Simulation summary

| Crystal | Space group | Case | Functional | Remark | Result |
|---|---|---|---|---|---|
| Al3BN2P2 | P3m1, No. 156 | - | AM05 | - | volume 13.1 Å³ per atom |
| XeF2 | I4/mmm | - | vdW-DF3-opt1 | without LO-TO splitting | maximum zone-center phonon frequency (no LO-TO splitting) 473 1/cm |
| Zr4Ge2CN | P-3m1, No. 164 | in the unit cell of Zr4Sn2CN | WC | - | theoretical VBM–CBM gap 0.00 eV |
| ordered Sn0.25Ge0.25Si0.5O2 | P2/m, No. 10 | - | r²SCAN | - | volume 9.2 Å³ per atom |
| Na2CdCl4 | Cmmm, No. 65 | - | r²SCAN | - | formation energy per atom -1.80 eV per atom |
| CoAl2 | I4/mmm, No. 139 | - | r²SCAN | without LO-TO splitting | maximum zone-center phonon frequency (no LO-TO splitting) 476 1/cm |
| NaAg2InCl6 | R3 | - | HSE06 | - | theoretical lowest direct bandgap 3.409 eV |
| GeSi2 | I-4m2, No. 119 | -3% equibiaxial strain in (001) | r²SCAN | - | volume 20.1 Å³ per atom |